DFT results

When scheelite SrWO4 (space group I41/a) (element: Cu) is calculated with HSE, the average binding energy per Cu atom in the voids is -2.06 eV, the ΔV/V0 on Cu insertion is 28.6 % and the computed bandgap of the Cu-filled structure is 1.09 eV.